Crystal & Case & Functional & Remark & Mean nearest-neighbor distance of Se [Å] & Displacement of Se from the lattice site [Å] & Mean nearest-neighbor distance of the replaced atom in the undoped host [Å] \\
\hline
Fd-3m Si_(1−x)Se_x with x = 0.781% (3.9×10²⁰ substitutional Se atoms per cm³) & ordered array of charge-neutral dopants, undoped r2SCAN cell parameters, dopant point group -43m & r2SCAN & not checked against measurements & 2.540 & 0.00 & 2.357 \\
Fd-3m Ge_(1−x)Se_x with x = 1.56% (6.8×10²⁰ substitutional Se atoms per cm³) & ordered array of charge-neutral dopants, undoped r2SCAN cell parameters, dopant point group -43m & r2SCAN & not checked against measurements & 2.614 & 0.00 & 2.458 \\